Calculated properties

Formula & Space group & System & Method & Remark & Highest zone-center phonon frequency [cm⁻¹] \\
\hline
wurtzite CuH & - & biaxially strained by +2% in the (10-10) plane & CHGNet 0.3.0 (machine-learned potential) & without LO-TO splitting & 1176 \\
LaCu2InO4 & C2/m & biaxially strained by +2% in the (001) plane & PBE & without LO-TO splitting & 601 \\